compound  symmetry  theory  remark  result
AgSiTm  No. 189  r2SCAN with spin–orbit coupling  The undoped crystal's own electrons and holes change the coefficient by 10 μV/K or more up to 10²¹ per cm³ at 300 K, up to 10²¹ at 600 K and up to 10²¹ at 900 K, and the second set's often at heavier doping and lower temperature too. Those values, of which some even have their sign reversed, hang on the overlap, and on giving electrons and holes the same relaxation time. r2SCAN can close a real gap. In the DFT code and without spin-orbit coupling, HSE06 gives these bands no gap  intrinsic charge-carrier density (n$_i$, 300 K) 3e+20 per cm³; intrinsic charge-carrier density (n$_i$, 600 K) 3.6e+20 per cm³; intrinsic charge-carrier density (n$_i$, 900 K) 4.5e+20 per cm³
TbAuSn  P63mc  DFT-HSE06  -  intrinsic charge-carrier density (n$_i$, 300 K) 2.2e+20 per cm³; intrinsic charge-carrier density (n$_i$, 600 K) 2.5e+20 per cm³; intrinsic charge-carrier density (n$_i$, 900 K) 2.8e+20 per cm³
B20 RuGe  P213  HSE06 with spin–orbit coupling  -  intrinsic charge-carrier density (n$_i$, 300 K) 1.4e+16 per cm³; intrinsic charge-carrier density (n$_i$, 600 K) 6e+18 per cm³; intrinsic charge-carrier density (n$_i$, 900 K) 5.4e+19 per cm³
Cd4TeSe3  P-43m  r2SCAN with spin–orbit coupling  The undoped crystal's own electrons and holes change the coefficient by 10 μV/K or more up to 10¹⁸ per cm³ at 900 K, and the second set's often at heavier doping and lower temperature too. Those values hang on the gap, and on giving electrons and holes the same relaxation time. r2SCAN usually makes a gap too narrow. HSE06 gives these bands a gap of 1.21 eV  intrinsic charge-carrier density (n$_i$, 600 K) 5e+15 per cm³; intrinsic charge-carrier density (n$_i$, 900 K) 1.4e+17 per cm³
CuScTe$_2$  No. 12  HSE06 with spin–orbit coupling  -  intrinsic charge-carrier density (n$_i$, 300 K) 1.3e+15 per cm³; intrinsic charge-carrier density (n$_i$, 600 K) 4.7e+17 per cm³; intrinsic charge-carrier density (n$_i$, 900 K) 4.6e+18 per cm³
As$_2$Hg  No. 164  HSE06 with spin–orbit coupling  -  intrinsic charge-carrier density (n$_i$, 300 K) 8.1e+16 per cm³; intrinsic charge-carrier density (n$_i$, 600 K) 3.1e+18 per cm³; intrinsic charge-carrier density (n$_i$, 900 K) 1.3e+19 per cm³
MgSb$_2$Se$_4$  No. 12  HSE06 with spin–orbit coupling  -  intrinsic charge-carrier density (n$_i$, 600 K) 2.6e+14 per cm³; intrinsic charge-carrier density (n$_i$, 900 K) 2.6e+16 per cm³
TlAgS  Pnma  r2SCAN with spin–orbit coupling  The undoped crystal's own electrons and holes change the coefficient by 10 μV/K or more up to 10¹⁸ per cm³ at 600 K and up to 10¹⁹ at 900 K, and the second set's often at heavier doping and lower temperature too. Those values, of which some even have their sign reversed, hang on the gap, and on giving electrons and holes the same relaxation time. r2SCAN usually makes a gap too narrow. HSE06 gives these bands a gap of 0.98 eV  intrinsic charge-carrier density (n$_i$, 300 K) 3.8e+14 per cm³; intrinsic charge-carrier density (n$_i$, 600 K) 2.3e+17 per cm³; intrinsic charge-carrier density (n$_i$, 900 K) 2.6e+18 per cm³